Calculated properties

[r2SCAN] Hf₂TiC₂N [P3m1], neutral Ti monovacancy (V(Ti)), supercell of 24 atoms: mean outward relaxation of the nearest neighbours around the defect = 0.101 angstrom, maximum host-atom displacement Δr_max = 0.124 angstrom
[r2SCAN] Sc₆As₅Te [C2/m], neutral Te-on-Sc antisite defect (Te(Sc)) (site 2 of 2), supercell of 36 atoms: mean outward relaxation of the nearest neighbours around the defect = 0.029 angstrom, maximum host-atom displacement Δr_max = 0.090 angstrom
[r2SCAN] LaZn4 [Cmcm], neutral Zn vacancy (site 3 of 3), 30-atom cell: mean outward relaxation of the nearest neighbours around the defect = -0.020 angstrom, maximum host-atom displacement Δr_max = 0.134 angstrom
[PBEsol] CmPt₂ [Fd-3m], neutral Pt atom occupying a Cm lattice site (Pt(Cm)), supercell of 24 atoms: mean outward relaxation of the nearest neighbours around the defect = -0.051 angstrom, maximum host-atom displacement Δr_max = 0.302 angstrom
[r2SCAN] La₄CSe₃ [P2/c], neutral Se monovacancy (V(Se)) (site 3 of 3), supercell of 32 atoms: mean outward relaxation of the nearest neighbours around the defect = -0.011 angstrom, maximum host-atom displacement Δr_max = 0.065 angstrom
[r2SCAN] CdPb₂Te₃ [P-3m1], neutral Cd monovacancy (V(Cd)), supercell of 24 atoms: mean outward relaxation of the nearest neighbours around the defect = 0.065 angstrom, maximum host-atom displacement Δr_max = 0.153 angstrom
[r2SCAN] Ti₂ZrHfSi₈ [Pmm2], neutral Zr-on-Hf antisite defect (Zr(Hf)), supercell of 48 atoms: mean outward relaxation of the nearest neighbours around the defect = 0.011 angstrom, maximum host-atom displacement Δr_max = 0.014 angstrom
[r2SCAN] Al₂ZnW [I-4m2], neutral Zn-on-W antisite defect (Zn(W)), supercell of 36 atoms: mean outward relaxation of the nearest neighbours around the defect = 0.014 angstrom, maximum host-atom displacement Δr_max = 0.057 angstrom
[r2SCAN+D3(BJ)] BiYO₂I₂ [P4mm], neutral I monovacancy (V(I)) (next to 1 Bi, 8 I, 4 O and 4 Y), supercell of 24 atoms: mean outward relaxation of the nearest neighbours around the defect = -0.001 angstrom, maximum host-atom displacement Δr_max = 0.055 angstrom
[r2SCAN] Au2CuSn3 [P312], neutral Cu vacancy, 36-atom cell: mean outward relaxation of the nearest neighbours around the defect = -0.002 angstrom, maximum host-atom displacement Δr_max = 0.064 angstrom
[r2SCAN] VNaCs₂I₆ [P-3m1], neutral Cs monovacancy (v(Cs)), supercell of 30 atoms: mean outward relaxation of the nearest neighbours around the defect = 0.033 angstrom, maximum host-atom displacement Δr_max = 0.061 angstrom
[r2SCAN] In₂SrBa₂As₄ [P-1], neutral Ba monovacancy (V(Ba)), supercell of 36 atoms: mean outward relaxation of the nearest neighbours around the defect = 0.093 angstrom, maximum host-atom displacement Δr_max = 0.246 angstrom